[DD-r2SCANH] MgZn3Se4 (P-43m): theoretical E_g = 3.01 eV
[r2SCAN] SnGe (R-3m), -2% biaxial strain in the (0001) plane: a = 4.247 angstrom, c-axis lattice parameter = 21.74 angstrom, theoretical density = 5.613 g/cc, average nearest-neighbor distance = 2.604 angstrom, minimum first-shell distance around Sn = 2.647 angstrom, longest Sn bond length in the first coordination shell = 2.736 angstrom
[SevenNet-l3i5 (machine-learned potential)] Zn4Pd2GaAl (P-6m2): heat of formation = -0.39 eV atom⁻¹
[MACE-MPA-0 (machine-learned potential)] MgSc2Se (R-3m): bulk modulus B = 52 GPa
[r2SCAN+rVV10] CaYAgGa (F-43m): heat of formation = -0.47 eV atom⁻¹
[rMS-RPBEl] Heusler VNi2Sn: net spin moment = 0.50 μB/atom
[SevenNet-l3i5 (machine-learned potential)] CdLu2SiO6 (R-3): Hill shear modulus = 56.01 GPa, VRH Young's modulus = 147.3 GPa, elastic stiffness c11 = 268.3 GPa, elastic stiffness c12 = 136.0 GPa, elastic stiffness c13 = 54.93 GPa, elastic stiffness c33 = 201.5 GPa
[PBEsol] PbZn3Se3Te (R3m): heat of formation = -0.46 eV atom⁻¹
[RPA@r2SCAN] MgTiIrPt (I-4m2): heat of formation = -0.82 eV atom⁻¹
[PBEsol+D3(BJ)] CsAuS2 (P4/mbm), lattice parameters set to RbAuS2 values: theoretical direct gap E_g,dir = 1.346 eV
[r2SCAN+rVV10+SOC] Ce2N2Se (P-3m1), -1% biaxial strain parallel to (0001): energy difference ΔE with respect to the unstrained lattice = 2.715 meV/atom, half-trace of the in-plane stress tensor (compression negative) = -2.409 GPa
[PET-OMat-S (machine-learned potential)] MgScSe2 (P4/mmm) (remark: without LO-TO splitting): top zone-centre optical mode = 234 cm-1
[r2SCAN] HfZrMo4 (F-43m): N(E) within ~0.2 eV of E_F = 0.502 states/eV per atom
[PBEsol] Y6MoO12 (R-3) (remark: doubtful): electron effective mass = 3.39 m_e
[vdW-DF3-opt1] SrTlClBr2 (P21/m): heat of formation = -1.95 eV atom⁻¹
[EAM (force field)] PtAu4 (I4/m), -1.5% biaxial strain parallel to (100): cell volume per atom = 17.3 Å3/atom
[r2SCAN] MoCo (Pmma): N(E) within ~0.4 eV of E_F = 0.920 states/eV per atom
[PBEsol] Cu4Ni2Sn3Sb3 (R32), +1% biaxial strain in the (11-20) plane: N(E) within ~0.4 eV of E_F = 0.407 states/eV per atom, energy difference ΔE with respect to the unstrained lattice = 1.750 meV/atom, half-trace of the in-plane stress tensor (compression negative) = 1.453 GPa
[r2SCAN] Ba3SrSbBr5 (Imm2) (remark: doubtful: two programs disagree under PBEsol): c-axis lattice parameter = 8.900 angstrom
[optB88-vdW] Cd4SbAsBr2 (I-4) (remark: doubtful: it includes the strain energy of another functional's geometry): heat of formation = -0.44 eV atom⁻¹
[PET-OMat-S+D3(BJ) (machine-learned potential)] Te4Sb3AsSe2 (Cm): frequency of the lowest Γ-point optical mode (negative values denote imaginary frequencies) = 44.08 cm-1
[r2SCAN] In4NAs3 (R3m), -0.8% biaxial strain parallel to (0001): perpendicular strain ε_⊥ along the (0001) normal = 0.507 %
[r2SCAN+SOC] CrFe2ScN (P4/mmm), lattice parameters set to MoFe2ScN values: net spin moment = 0.48 μB/atom
[PBEsol] Ag5BrI4 (I4/mmm): theoretical E_g = 0.42 eV
[HSE06] Al7NP3As3 (R3m): theoretical E_g = 0.97 eV
[HSE06] Ir2CoNiGe8 (I4/mmm): cell volume per atom = 15.9 Å3/atom
[PET-OMat-S (machine-learned potential)] Ga2B4As3Sb3 (P3m1), -1% biaxial strain parallel to (0001): energy difference ΔE with respect to the unstrained lattice = 2.385 meV/atom, half-trace of the in-plane stress tensor (compression negative) = -2.011 GPa
[r2SCAN] Ti2Sn (P63/mmc), -1.5% biaxial strain parallel to (0001): N(E) within ~0.2 eV of E_F = 0.464 states/eV per atom, energy difference ΔE with respect to the unstrained lattice = 8.336 meV/atom, half-trace of the in-plane stress tensor (compression negative) = -5.077 GPa
[MACE-MPA-0 (machine-learned potential)] BeCd3STe3 (P3m1): heat of formation = -0.32 eV atom⁻¹
[PBEsol] Lu2TaBiO8 (C2): electron effective mass = 0.81 m_e
[DD-r2SCANH] Mg3BN3 (P4/mmm), -1.2% uniaxial strain along [001]: theoretical E_g = 1.75 eV
[WC] PdNi2Al (P4/mmm): N(E) within ~0.2 eV of E_F = 0.883 states/eV per atom, average electron speed at the Fermi level = 2.585 10⁵ m/s, spin polarization near the Fermi level = -45.82 %, highest spin moment of any atom = 0.306 μB